compound  symmetry  system  theory  result
Co₃Fe₂Ge  P-3m1, no. 164  -  PBEsol  193 nm refractive index 1.778
WCr2PtC  P4/mmm  on the lattice of WCr2PtN  r2SCAN  incompressibility 235 GPa
Ni9ZnSb2  I4/mmm  I4/mmm order with 56% unlike pairs  PET-OMat-S (machine-learned potential)  configurational energy (P4/mmm ordering taken as zero) -3.267 meV per atom
W₅CoTa₄  P4/mmm, no. 123  -  PET-OMat-S (machine-learned potential)  volume per atom 16 Å^3/atom
MgHgCdS3  P3m1  on the lattice of MgHgZnS3  LDA  electron band mass 0.12 m0
TiMgN₂  R-3m, no. 166  -  SevenNet-0 (machine-learned potential)  volume per atom 10 Å^3/atom
ordered ZrSe₀.₅S₀.₅  C2/c, no. 15  -  PET-OMat-S (machine-learned potential)  volume per atom 20 Å^3/atom
BeRbAs  P6₃/mmc, no. 194  on the lattice of RbBeP  HSE06  computed smallest direct gap 1.339 eV; Voigt–Reuss–Hill shear modulus 36.06 GPa; VRH Young's modulus 89.55 GPa; elastic constant C11 148.0 GPa; elastic constant C12 46.93 GPa; elastic constant C13 14.19 GPa